Calculated properties

compound; space group; case; functional; remark; minimum Sc–N distance at maximum stress among atoms that are neighbors in the unstrained crystal [angstrom]; length of the longest original Sc–N bond at the stress maximum [angstrom]
ScN; Fm-3m; in tension along [110], other stresses relaxed; r2SCAN; past the first instability in r2SCAN; 2.1; 2.63